We ran HSE06 on a neutral Kr interstitial in Na2NiFeF7 (Imma) (44-atom cell) (remark: not the ground state) and found that its theoretical widest band gap in the vicinity of the Fermi level is 3.218 eV, its theoretical HOMO-LUMO gap is 3.218 eV, its total spin magnetic moment of the cell is 28 μB and its maximum spin magnetic moment on a single atom is 4.243 μB.
When La2PdGe2 (010) (C2/m, #12) (thickness t = 8.8 Å) is calculated with vdW-DF3-opt1 (remark: doubtful: it includes the strain energy of another functional's geometry), the surface energy per unit area is 1.3 J/m².
When a neutral Ga vacancy (5-fold site) in Y2AuCu4Ga3 (P-4m2) (30-atom cell, from the pure elements) is calculated with r²SCAN, the defect formation energy is 1.5 eV.
When a Zr_Sn center in delta-AuSn (P63/mmc, #194) (1-in-16 replacement) is calculated with r2SCAN+rVV10, the electronic DOS in a window of about ±0.4 eV centered on the Fermi energy is 0.392 states/eV per atom.
When InWO4F (C2/m, #12) is calculated with HSE06, the unit-cell edge length a is 9.277 Å, the lattice constant b is 7.111 Å and the c-axis length is 8.800 Å.
When In3Te (001) (Pnma, #62) (thickness t = 6.5 Å) is calculated with r²SCAN, the electronic DOS in a window of about ±0.2 eV centered on the Fermi energy is 0.360 states/eV per atom.
We ran r2SCAN+D3(BJ)+SOC on a 2D sheet of WMo2S6 (Cm, #8) (4-layer-thick film) (remark: doubtful) and found that its valence band maximum below the vacuum level is 5.5 eV.
When ordered In0.6Ga0.4P0.6Sb0.4 (Cm, #8) is calculated with PBEsol, the atomic volume is 26 Å^3/atom.
We ran r2SCAN+rVV10 on V15Co (Cmmm, #65) and found that its electronic DOS in a window of about ±0.4 eV centered on the Fermi energy is 1.370 states/eV per atom.
We ran LDA on a V_Ga (q = 0) center (site 3 of 6) in Ga6N5Sb (Pm, #6) (24-site supercell) and found that its electronic DOS in a window of about ±0.4 eV centered on the Fermi energy is 0.114 states/eV per atom.
When an In_Ge center in SnGe2As4 (P-42m, #111) (1-in-8 replacement) is calculated with LDA (remark: doubtful: it includes the strain energy of another functional's geometry), the substitution energy E_sub is 0.1 eV.
When Zr2TaSe4STe (Cm, #8) is calculated with r2SCAN+D3(BJ), the formation energy from the elements is -1.3 eV atom⁻¹.